Computed values

We ran r2SCAN+rVV10 on GeSi₈ in P2₁, no. 4 and found that its compression modulus is 92 GPa.

We ran r²SCAN on the (101) surface of Ru3GaAs2 in Pnma (remark: on (101), C next to Ga and Ru, H to Ru) and found that its r²SCAN co-adsorption energy of adjacent CH₄ fragments is -0.37 eV.

When vanadium monoxide in C2/m, no. 12 is calculated with r2SCAN+U, the mass density is 5.22 g/cc, the ΔE vs. competing phases is 128 meV per atom and the electronic DOS g(EF) is 0.13 per eV per atom. Measurements on VO (Fm-3m) find a density of 5.55 g/cm³ (298 K).

We ran r2SCAN+rVV10 on lanthanum disilicide in P6/mmm, no. 191 and found that its mass density is 5.02 g/cc, its ΔE vs. competing phases is 32 meV per atom, its E_coh per atom is 5.32 eV atom⁻¹ and its electronic DOS g(EF) is 0.69 per eV per atom. Experiment gives LaSi2 (ThSi2 type, I41/amd) a density of 4.95 g/cm³ (X-ray density).

We ran r²SCAN on the Zr₂Hf₅N₂(401) surface in C2/m, no. 12 and found that its surface energy γ is 1.63 J m-2.

We ran r²SCAN on ruthenium sesquisilicide in Pbcn, no. 60 and found that its formation energy is -0.62 eV atom⁻¹.

When Mg7HfSn7GeF48 in P1 is calculated with r²SCAN, the computed E_gap is 3.80 eV.

We ran r²SCAN on Ti₂GeSi₃ in Pmma, no. 51 and found that its compression modulus is 130 GPa.